Simulation summary

Task: estimate the LAK on r2SCAN geometries result for a Zn atom (neighbours O at 1.86, 1.87, 2.13 and 2.16 Å; nearest metal In at 2.87 Å; 2.88 Å from the defect) at an O vacancy holding two H (charge +1; as two H on metals; the missing O was bonded to 1 Ga and 2 Zn; nearest metals Zn at 1.7 Å, Zn at 2.6 Å, Ga at 3.5 Å, Zn at 3.5 Å and Zn at 3.5 Å) in amorphous InGaZnO4 (remark: a learned potential made the glass; the isotropic part lacks core polarization; this form is never the stable one in HSE06).
Answer: ⁶⁷Zn Fermi contact coupling constant -5.3 MHz, smallest-magnitude ⁶⁷Zn A-tensor principal component -4.5 MHz, principal ⁶⁷Zn HFCC (middle in magnitude) -5.0 MHz and largest-magnitude ⁶⁷Zn A-tensor principal component -6.5 MHz